a free-standing (0001) film of 10 cation layers cut from wurtzite (P63mc) AlN, 2×2 cell, with 1 × (N³⁻ added on the positive face and N³⁻ taken off on the negative face) per 33 Å² cell / r²SCAN+rVV10 (remark: not checked against measurements) / mean cation Bader charge in cation layer 1 (counted from the polarization's positive face) 2.37 e / mean cation Bader charge in cation layer 2 (counted from the polarization's positive face) 2.41 e / mean cation Bader charge in cation layer 3 (counted from the polarization's positive face) 2.42 e / mean cation Bader charge in cation layer 4 (counted from the polarization's positive face) 2.42 e / mean cation Bader charge in cation layer 5 (counted from the polarization's positive face) 2.42 e / mean cation Bader charge in cation layer 6 (counted from the polarization's positive face) 2.42 e